DFT results

Crystal  Symmetry  Case  Method  Remark  Result
NiAl(110) surface carrying 13.0 adsorbed chlorine atoms per nm², with no adsorbates beforehand  -  reaction Cl(g) → Cl(surface), 0.92 nm² slab cell  RPBE//r2SCAN+rVV10  r2SCAN+rVV10 missed its lab check; a rebuilt layer, which a real surface needn't reach  mean reaction energy (from zero up to this coverage) -2.78 eV
HfF<sub>4</sub> (100)  -  ligand transfer F* + Ga(NMe2)3 → NMe2* + GaF(NMe2)2, which hands NMe2 to a top Hf atom (originally bonded to 6 F), 1.52 nm² slab cell  transition-state theory on HSE06-D3(BJ)//r2SCAN+rVV10  r2SCAN+rVV10 missed its lab check on barriers; a higher saddle may lie on the way; a lower path may exist; the products lie above the transition state  log10 of the rate constant of crossing the barrier in s⁻¹ (from the adsorbed state, 150 °C) 1.9; log10 of the rate constant of crossing the barrier in s⁻¹ (from the adsorbed state, 250 °C) 3.9; log10 of the rate constant of crossing the barrier in s⁻¹ (from the adsorbed state, 350 °C) 5.2
the gas-phase dissociative ionization e⁻ + MoF3(NH2) → MoF3⁺ + NH2 + 2 e⁻  -  -  r2SCAN-D4//ωB97X-D3(BJ)  not checked against measurements  thermochemical threshold energy at 0 K 12.25 eV
CHFCFCF<sub>2</sub>⁻ formation from gas-phase CF<sub>3</sub>CF=CHF by electron attachment with loss of a neutral fluorine atom  -  parent molecule: (Z)-1,2,3,3,3-pentafluoropropene  ωB97M-V//ωB97X-D3(BJ)  not checked against measurements  thermochemical threshold energy at 0 K 3.66 eV
bare β-Si3N4(0001)  -  reaction Si2Cl6 → SiCl3* + SiCl3* (dissociative adsorption; SiCl3 = trichlorosilyl), A<sub>cell</sub> = 1.50 nm²  r2SCAN+rVV10  not checked against measurements  adsorption energy before reaction (negative if bound) -3.63 eV; reaction energy (from the separated reactants to the product, at the best site found) -3.54 eV
bare Ru(0001)  -  reaction SiHMe3 → SiMe3* + H* (dissociative adsorption), 1.01 nm² cell  r2SCAN+rVV10  -  zero-point correction to the reaction energy (from the separated reactants to the product) -0.07 eV
reaction HCl* + O* → OH* + Cl* on Ni/Si-terminated NiSi(111) precovered with 10.4 O per nm²  -  slab cell with a surface area of 1.16 nm²  optB88-vdW//rev-vdW-DF2  the same calculation in rev-vdW-DF2 missed its lab check on clean surfaces' barriers; the layer has a lower arrangement that the search missed; the surface itself rearranges; the layer rearranges into a higher form than its reference, and a lower one may exist; the search may have missed a lower arrangement of the layer; may include a further rebuilding of the surface; it binds differently on the clean surface; the top lies below the separated reactants or products  energy of the transition state less that on the clean surface, both relative to the gas -0.69 eV
amorphous InGaZnO<sub>4</sub> with 6.9 OH groups/nm²  -  In atom (bonded to 3 Cl, and to 2 O of the surface) of intact adsorbed InCl3, adsorbed at an areal density of 0.86/nm²  r2SCAN ΔSCF on r2SCAN+rVV10 geometries  not checked against measurements; one small patch, and a learned potential made the glass; the surface is metastable, as it has a lower form; partly dissociated, with a bond stretched by over 18%; a bond of the surface opens  core-level In 3d5/2 binding-energy shift (relative to In bonded to 3 Cl in gaseous InCl3) -2.98 eV; initial-state part of the In 3d5/2 shift (relative to In bonded to 3 Cl in gaseous InCl3) -1.81 eV; final-state (screening) part of the In 3d5/2 shift (relative to In bonded to 3 Cl in gaseous InCl3) -1.17 eV
gas-phase dissociative electron attachment e⁻ + HfCp(OH) → Hf(OH) + Cp⁻  -  -  CCSD(T)//ωB97X-D3(BJ)  not checked against measurements  thermochemical threshold energy at 0 K 2.46 eV
OH-terminated α-cristobalite SiO<sub>2</sub>(101) bearing 4.9 single Si–OH groups per square nanometer  -  surface Si atom (bonded to 3 O, and to O of the adsorbate; 1.9 Å below the adsorbate-free surface's top heavy atom) beside reacted COF2 (turned into CHF2O2 (with OH from the slab, on Si)), adsorbed at an areal density of 0.61/nm²  r2SCAN on r2SCAN+rVV10 geometries  other products may be lower  Bader charge of Si (ground state) 3.23 e; Bader charge of Si (with the core hole, counting its charge) 3.51 e
polar orthorhombic (Pca21) Hf0.5Zr0.5O2 with Nb on 12.5% of the cation sites and compensating vacancies on 3.12% of the cation sites  -  stress-free, one quasi-random Zr14Hf13Nb4O64 cell  DFT-r2SCAN  not checked against measurements  mean optical permittivity 5.02
electron-induced heterolytic cleavage RhF(NH<sub>2</sub>) → Rh(NH<sub>2</sub>)⁺ + F⁻ in the gas phase  -  -  PBE0-D3(BJ)//ωB97X-D3(BJ)  not checked against measurements; a ground state's spin is unsure  thermochemical threshold energy at 0 K 8.40 eV
rock-salt GaN co-doped with 4.17 at.% Li and 8.33 at.% Zr (cation basis)  -  zero external stress, random alloy modelled by one Ga<sub>42</sub>Zr<sub>4</sub>Li<sub>2</sub>N<sub>48</sub> SQS  HSE06 on r2SCAN+rVV10 geometries  the same calculation in r2SCAN+rVV10 missed its lab check  energy relative to the wurtzite phase 727.4 meV per formula unit
amorphous HfO2 on amorphous In2O3  -  In atom (bonded to 5 O at 2.07 to 2.18 Å; 1.4 Å into the amorphous In2O3 from the interface) in a stack  PBEsol ΔSCF on HSE06 geometries  atoms' shifts narrowly missed their lab check; one small model of the interface  core-level In 3d binding-energy shift (relative to the mean line inside the amorphous In2O3) -0.06 eV; initial-state part of the In 3d shift (relative to the mean line inside the amorphous In2O3) -0.07 eV; final-state (screening) part of the In 3d shift (relative to the mean line inside the amorphous In2O3) 0.01 eV
reaction Sc(Me-amd)Cp2(g) + Al(N(CH3)2)3(g) → ScAl(s) + 3 CH3NCH2(g) + 6 C2H2(g) + 2 HCN(g) + 4 H2(g)  -  Me-amd: N,N'-dimethylacetamidinate  ωB97M(2) with measured sublimation enthalpies and rev-vdW-DF2's formation energy of the solid  the same calculation in ωB97M-V missed its lab check  reaction enthalpy at 298 K 22.14 eV
YRhGa  Pnma  r2SCAN structure, axes b < a < c  r2SCAN with spin–orbit coupling + Boltzmann transport with a constant relaxation time  the same calculation in r2SCAN missed its lab check on Hall coefficients for a constant mean free path; so anisotropic that a polycrystal's value can lie far from the mean  ordinary weak-field Hall coefficient at 295 K (negative if electron-like) (field along a) 4.81 ×10⁻¹⁰ m³/C; ordinary weak-field Hall coefficient at 295 K (negative if electron-like) (field along b) -7.01 ×10⁻¹⁰ m³/C; ordinary weak-field Hall coefficient at 295 K (negative if electron-like) (field along c) 3.58 ×10⁻¹⁰ m³/C; ordinary weak-field Hall coefficient at 295 K (negative if electron-like) (averaged over directions) 0.461 ×10⁻¹⁰ m³/C
Hg  R-3m  crystal structure from r2SCAN  PBEsol + Boltzmann transport with a constant mean free path  not checked against measurements; the lattice has imaginary phonons at 295 K in one or more functionals  transverse orbital magnetoresistance Δρ/ρ (averaged over three axes, with field times mean free path at 100 T nm) 0.40 %; transverse orbital magnetoresistance Δρ/ρ (averaged over three axes, with field times mean free path at 1000 T nm) 20 %; longitudinal orbital magnetoresistance Δρ/ρ (averaged over three axes, with field times mean free path at 100 T nm) 0.30 %; longitudinal orbital magnetoresistance Δρ/ρ (averaged over three axes, with field times mean free path at 1000 T nm) 16 %
clean Ru(0001) compared with amorphous HfO<sub>2</sub> with an OH density of 6.7 nm⁻²  -  initial uptake of tricarbonyl(trimethylenemethane)ruthenium after the inhibitor acetylacetone (enol) (100 Pa; a layer with a one-molecule gap in each cell wherever it stays), precursor partial pressure 10 Pa  transition-state theory on rev-vdW-DF2//r2SCAN+rVV10 (no better than guessing on published processes)  this method missed its lab check on sticking probabilities; first steps on ideal surfaces, not a film's selectivity; one patch of a glass that a learned potential made; the limits are for a further step that takes 1 s or no time; this approach missed its lab check on selectivity; uptake on HfO2 may be too high; uptake on Ru(0001) is rough  lower limit of log10 of the uptake rate on Ru(0001) over that on HfO2 (150 °C) 24.2; lower limit of log10 of the uptake rate on Ru(0001) over that on HfO2 (250 °C) 19.7; upper limit of log10 of the uptake rate on Ru(0001) over that on HfO2 (150 °C) 26.7; upper limit of log10 of the uptake rate on Ru(0001) over that on HfO2 (250 °C) 21.5
glassy phosphosilicate network of composition Si<sub>32</sub>P<sub>4</sub>O<sub>74</sub> with 0.125 P atoms per Si  -  reaction P=O + HF → P(F)-OH of one molecule with one P=O bond, via the lowest-energy TS located among the bonds studied  r2SCAN on r2SCAN+rVV10 geometries  barely checked against measurements; the glass is a bond-switching model; probably about 0.2 eV too low, to judge by coupled cluster on molecules  activation barrier (from the molecule's lowest state beside the bond) 0.63 eV
P21/c monoclinic phase of Hf<sub>0.5</sub>Zr<sub>0.5</sub>O<sub>2</sub> with Mg dopants at 3.12% of cation sites and charge-neutralizing O vacancies at 1.56% of sites  -  on a (111) polar-phase template at +2% epitaxial strain, in its own energetically favored orientation, one Zr<sub>16</sub>Hf<sub>15</sub>MgO<sub>63</sub> quasirandom configuration  r2SCAN+rVV10  -  effective coordination number of Mg 5.7; mean bond length of Mg 2.115 Å; effective coordination number of Hf 6.7; mean bond length of Hf 2.124 Å; effective coordination number of Zr 6.6; mean bond length of Zr 2.136 Å
the reaction acac* → CH3C(O)CHC(CH2)O* + H* on Si-terminated CoSi2(111)  -  acac: acetylacetonate  rev-vdW-DF2  -  C-H distance in the transition state (breaking bond) 1.60 Å; magnitude of the transition state's imaginary frequency (rigid slab) 874 cm-1; net Bader charge on the adsorbate in the transition state -1.44 e; zero-point correction to the forward barrier -0.16 eV
O-site Cl dopant in a-Ga<sub>2</sub>O<sub>3</sub>  -  O site, d(Ga–O) = 1.86, 1.86, 1.89 Å in the defect-free cell, E<sub>F</sub> = E<sub>CBM</sub>, chemical potentials from ½Cl<sub>2</sub> and ½O<sub>2</sub>  HSE06 (relaxed in HSE06)  a learned potential made the glass; not checked against measurements; one site in one model; may include the glass's own relaxation; includes a lasting rearrangement of the glass  formation energy (charge +1) 3.69 eV; formation energy (charge -1) 3.73 eV
amorphous In-Zn oxide (In:Zn = 1:5)  -  Zn atom (neighbours O at 1.94, 1.95 and 1.95 Å; nearest metal Zn at 2.81 Å; 2.3 Å from the defect) at an O vacancy (charge +1; the missing O was bonded to 4 Zn; nearest metals Zn at 1.8 Å, Zn at 2.1 Å, Zn at 2.3 Å, Zn at 2.6 Å and Zn at 3.6 Å)  LAK on r2SCAN geometries  not checked against measurements; a learned potential made the glass; it may ionize in a larger cell; the isotropic part lacks core polarization; this form is never the stable one in HSE06  isotropic ⁶⁷Zn hyperfine coupling 122 MHz; principal ⁶⁷Zn hyperfine value (smallest in size) 114 MHz; principal ⁶⁷Zn hyperfine value (middle in size) 116 MHz; principal ⁶⁷Zn hyperfine value (largest in size) 137 MHz
freestanding (111)-oriented Hf<sub>0.5</sub>Zr<sub>0.5</sub>O<sub>2</sub> thin film 2 cation layers thick, cut from the ferroelectric orthorhombic Pca2_1 phase  -  1 O²⁻ per 91 Å² in excess on the positive surface with an equal deficit on the negative surface, 1×2 cell, Hf and Zr occupying alternate planes, polar along c  HSE06 on r2SCAN+rVV10 geometries  not checked against measurements; it may have no barrier to the lower form; only metastable  surface energy (mean of both faces) 1.41 J/m2; energy relative to the bulk monoclinic (P21/c) phase 1066.3 meV per cation; energy change from the bare film (per pair of charges put on the faces, negative if favorable) 2.561 eV; vacuum level at the polarization's positive face minus that at its negative face 0.45 eV; change in ionisation energy from the bare film (from the bulk band edge, mean of both faces) -0.08 eV